First-principles data

With rev-vdW-DF2, we obtain for Ir3/H-Si(111), with one H on every top Si atom (lowest-energy isomer located, incl. any surface reaction) (remark: the same calculation in r2SCAN+rVV10 missed its lab check; it reacts with the surface, and a lower structure may well be missing) an average adatom–adatom binding energy per atom of the cluster, isolated-adatom reference (positive = attractive) of 1.48 eV, an energy per atom relative to the bulk metal of 0.88 eV and a per-atom atomisation energy of the adsorbed cluster into gas-phase atoms, leaving the clean slab of 6.82 eV. Calculations on a 6-atom W cluster on TiN(111) capped by 1 ML NH occupying the N sites of the following layer (lowest-energy structure found, unreacted with the surface) with r²SCAN+rVV10 (remark: this method missed its lab check; a larger cell may hold a lower, longer shape; rests on an intact structure that is metastable against reacting with the surface; an idealized termination) yield an average adatom–adatom binding energy per atom of the cluster, isolated-adatom reference (positive = attractive) of 1.22 eV, an energy to remove one atom from the cluster as an isolated adatom of 2.15 eV, an energy per atom relative to the bulk metal of 3.03 eV, a per-atom atomisation energy of the adsorbed cluster into gas-phase atoms, leaving the clean slab of 5.33 eV, a binding energy relative to separate adsorbed clusters of 4 and 2 atoms (positive if bound) of 1.80 eV and a binding energy relative to separate adsorbed clusters of 3 and 3 atoms (positive if bound) of 3.03 eV.